crystal, symmetry, system, theory, remark, result
Al2W2O7, C2/m, at 5 GPa, HSE03, doubtful: it relaxed to a cell whose proportions differ from the given one's by over 8%, volume 10.4 Å³/atom
RhGeS, P21/c, on the lattice of RhSnS, r²SCAN, -, onset of strong absorption (10 per μm) 0.733 eV; reflectance at 589 nm 49.65 %; refractive index at 589 nm 4.426; extinction coefficient at 589 nm 2.392; refractive index at 193 nm 1.185; extinction coefficient at 193 nm 1.897
2H β-CuCNS, -, +3.38% shear strain between [0001] and [11-20], r²SCAN, -, hole mass (harmonic mean over directions) 0.792 m_e; energy relative to the unstrained cell 0.482 meV/atom; shear stress 0.276 GPa
C2H4P4, Cc, -, r²SCAN+D3(BJ)-ATM, -, hole mass (harmonic mean over directions) 1.185 m_e